α-quartz SiO2(0001) surface at a geminal hydroxyl coverage of 9.7 nm⁻², Si atom (in C3H9Si; bonded to 3 C, and to O of the surface) of the adsorbed product of the step O-H* + SiMe3(NMe2) → O-SiMe3* + HNMe2, coverage = 0.70/nm2
functional: r2SCAN ΔSCF on r2SCAN+rVV10 geometries
remark: not checked against measurements; the product may have lower forms
Si 2p3/2 core-level shift relative to Si bonded to N and 3 C in gas-phase SiMe3(NMe2): 0.70 eV
initial-state part of the Si 2p3/2 shift (relative to Si bonded to N and 3 C in gaseous SiMe3(NMe2)): 1.18 eV
final-state (screening) part of the Si 2p3/2 shift (relative to Si bonded to N and 3 C in gaseous SiMe3(NMe2)): -0.48 eV